compound	case	functional	remark	result
amorphous SiOCN with 11% H (modelled as Si40O40N18C10H14)	reaction Si-O + CH3OH → Si-OCH3 + H-O of one molecule with one Si-O bond, at one 1.6 Å bond picked as typical, with the attacked Si bonded to 3 O and 1 C, and the leaving O to 2 Si at an angle of 120° to the bond	r2SCAN+rVV10	the glass is a bond-switching model	zero-point contribution to the precursor-state energy (referenced to the gas-phase molecule and pristine glass) 0.05 eV
the gas-phase dissociative ionization e⁻ + CoCp(CO)(py) → CoCp(CO)⁺ + pyridine + 2 e⁻	py: pyridine	ωB97M-V//ωB97X-D3(BJ)	not checked against measurements; a ground state's spin is unsure	minimum energy thermochemically required for the reaction at 0 K 7.84 eV